MgZr₂Al (space group No. 123) by DFT-r2SCAN => a 3.020 Å, lattice constant c 9.153 Å
Zr₃NbC₂N₂ (space group No. 187), Va_{Zr}⁰ (next to 3 C and 3 N), calculated in a cell of 32 atoms by DFT-r2SCAN => density of states within about 0.4 eV of the Fermi energy 0.282 states/eV per atom
Ti₆Al₂C (space group No. 225), (111)-oriented surface, 9.4 Å slab by DFT-r2SCAN => net magnetization 0.6 μB/atom
Zr₂Co₁₂P₇ (space group No. 174), Nb_{Zr} (18-fold site), 1 out of 4 by DFT-PBEsol => density of states within about 0.4 eV of the Fermi energy 0.779 states/eV per atom, spin polarisation of the electronic states near the Fermi level -16.57 %, cell spin magnetic moment 8.85 μB, highest spin moment of any atom 0.662 μB
InGa₅AsSb₅ (space group No. 156), Va_{Sb}⁰ (site 5 of 5), relative to the pure elements, supercell of 36 atoms by TM (remark: doubtful: it includes the strain energy of another functional's geometry) => formation energy 1.5 eV
CsCl-type TiRu, Fe_{Ru}, 1 out of 16 by r2SCAN+rVV10 => substitution energy E_sub 1.3 eV
PtPdS₄ (space group No. 12) by rev-vdW-DF2 => hole eff. mass (directional harmonic avg.) 1.690 m₀
molybdenum digermanide (space group No. 180), (0001)-oriented surface, 11.2 Å slab by DFT-HSE06 => theoretical E_g 0.0 eV [experiment: bulk MoGe2 (phase not stated): band gap = 0 eV (metallic, no gap)]
YScSi₃Ge₃ (space group No. 12) by DFT-r2SCAN => volumetric mass density 4.820 g/cm³, mean NN distance 2.534 Å, a 20.48 Å, unit-cell edge length b 3.869 Å, lattice constant c 7.582 Å, conventional-cell β 90.07 °
Y₄ZnSe₃ (space group No. 139), Va_{Zn}⁰, relative to the pure elements, supercell of 32 atoms by DFT-HSE06 (remark: doubtful: it includes the strain energy of another functional's geometry) => formation energy 1.1 eV
Mg₂NiO₃ (space group No. 164), (112̄0)-oriented surface, 8.9 Å slab by MACE-MPA-0 (machine-learned potential) => surface energy σ 2.0 J/m2
Mn2Co3Al (space group Cmmm) by PBEsol+DMFT => largest persistent d-electron local moment in the paramagnet 3.152 μB, highest instantaneous on-site magnetic moment of the d electrons 3.397 μB
SrPb₂O₂Cl₂ (space group No. 12) by r2SCAN+rVV10 => a 13.25 Å, unit-cell edge length b 3.880 Å, lattice constant c 8.109 Å
WCo₃Al₂ (space group No. 123), (101)-oriented surface, 7.9 Å slab by DFT-HSE06 (remark: doubtful: it includes the strain energy of another functional's geometry) => surface energy σ 3.1 J/m2
Ba5Ga2Sb (space group Fmmm) by HISS => density of states within about 0.4 eV of the Fermi energy 0.728 states/eV per atom
Ti5Rh3 (space group Im-3m), Co substituting for Rh, 1 in 12 by DFT-PBEsol => density of states within about 0.4 eV of the Fermi energy 1.071 states/eV per atom
HfSn₃S₃Se₅ (space group No. 156), Se_{Sn}⁰ (site 3 of 3), relative to the pure elements, supercell of 36 atoms by r2SCAN+D3(BJ) (remark: doubtful: it includes the strain energy of another functional's geometry) => formation energy 2.3 eV
Nb₅Pd₄Au (space group No. 123), (110)-oriented surface, 5.9 Å slab by DFT-PBEsol => work function Φ 4.3 eV
BaCaB₄F₁₆ (space group No. 12) by N12-SX => electron band mass 1.17 m₀
Sc₂Hf₂Zr (space group No. 166), (0001)-oriented surface, 13.0 Å slab by optB88-vdW (remark: doubtful: it includes the strain energy of another functional's geometry) => surface energy σ 2.1 J/m2
PtNi2Cu3 (space group Cm), (010) surface, 5.2 Å film by HSE03 => density of states within about 0.2 eV of the Fermi energy 0.279 states/eV per atom, spin polarisation of the electronic states near the Fermi level -0.63 %, highest spin moment of any atom 1.022 μB
Ir3InAl2 (space group P4/mmm), neutral Ir-on-Al antisite, 24-atom cell, from the pure elements by r2SCAN+SOC => formation energy 3.6 eV
TiMnFe₂Ir₂Al₂ (space group No. 115), Va_{Ti}⁰, relative to the pure elements, supercell of 32 atoms by DFT-r2SCAN (remark: doubtful) => formation energy 3.2 eV
GdPt₂In, film, in (101̄0) orientation,, slab thickness of about 8 Å by DFT-PBEsol => a 4.545 Å, unit-cell edge length b 8.942 Å, mean NN distance 2.713 Å, vertical distance between the top and bottom atoms 6.178 Å